Q: What does PBEsol give for In₂GaAlS₆ (space group #146)?
A: The calculated smallest valence-to-conduction band gap at the same k-point is 1.060 eV.

Q: What does HSE06@PBE give for HfZrSe₄ (space group #11) (ε_[100] = -1%, uniaxial)?
A: The calculated smallest valence-to-conduction band gap at the same k-point is 1.564 eV.

Q: What does GLLB-SC give for CdHg₂ZnS₄ (space group #8)?
A: The calculated smallest valence-to-conduction band gap at the same k-point is 1.089 eV.

Q: What does r2SCAN0 give for LiBSe₂ (space group #156) ((0001) in-plane biaxial strain of +3%)?
A: The calculated smallest valence-to-conduction band gap at the same k-point is 1.427 eV.